- MnVO4 (space group I41md): r2SCAN+U net spin moment 0.7 Bohr magnetons per atom
- CaAl2O4 (space group R-3m): DFT (r2SCAN) net spin moment 0.0 Bohr magnetons per atom
- KNaBi4V2O12 (space group P1): r2SCAN+rVV10 net spin moment 0.0 Bohr magnetons per atom
- YRhGaSb3 (space group C2/m): r2SCAN+rVV10 net spin moment 0.0 Bohr magnetons per atom
- Ag2Zn2O3(O2) (space group C2): DFT (r2SCAN) net spin moment 0.0 Bohr magnetons per atom
- Cr2RuS5 (space group P-1): r2SCAN+rVV10 net spin moment 0.0 Bohr magnetons per atom
- LiO3 (space group Cmcm): r2SCAN+rVV10 net spin moment 0.0 Bohr magnetons per atom
- CaRuSiSe5 (space group Pca21): DFT (r2SCAN) net spin moment 0.0 Bohr magnetons per atom
- Al3NTe3 (space group P1): r2SCAN+rVV10 net spin moment 0.0 Bohr magnetons per atom
- YCu3Sb3 (space group Pmn21): r2SCAN+rVV10 net spin moment 0.0 Bohr magnetons per atom
- Fe3O4 (space group C2/m): r2SCAN+U net spin moment 0.0 Bohr magnetons per atom [measured: Fe3O4 (inverse spinel, Fd-3m): saturation moment per atom = 0.57 μB (0 K, rounded value)]
- Lu2MgZrN4 (space group I4/mmm): DFT (r2SCAN) net spin moment 0.0 Bohr magnetons per atom
- MgSiAs2 (space group P3m1): r2SCAN+rVV10 net spin moment 0.0 Bohr magnetons per atom
- GaAl3O6 (space group P-1): hybrid DFT (HSE06) net spin moment 0.0 Bohr magnetons per atom
- Pt3Ge5 (space group P4/mmm): DFT (r2SCAN) net spin moment 0.0 Bohr magnetons per atom
- SrTiO (space group P-3m1): DFT (r2SCAN) net spin moment 0.0 Bohr magnetons per atom
- Ir2PdGe (space group Pmc21): DFT (r2SCAN) net spin moment 0.0 Bohr magnetons per atom
- Bi2Mo2O7 (space group Fd-3m): r2SCAN+rVV10 net spin moment 0.4 Bohr magnetons per atom
- Zr3TaOs3Si2 (space group P-62m): DFT (r2SCAN) net spin moment 0.0 Bohr magnetons per atom
- BN (space group Pbam): HSE06+D3 net spin moment 0.0 Bohr magnetons per atom
- Be2B6O11 (space group P-1): DFT (r2SCAN) net spin moment 0.0 Bohr magnetons per atom
- BeMnO2 (space group P41212): r2SCAN+U net spin moment 0.0 Bohr magnetons per atom
- Mn3(SCN)2S2 (space group C2/m): r2SCAN+rVV10 (remark: the magnetic order is undecided) net spin moment 0.0 Bohr magnetons per atom
- Mo4CH2 (space group Pbam): DFT-PBEsol net spin moment 0.0 Bohr magnetons per atom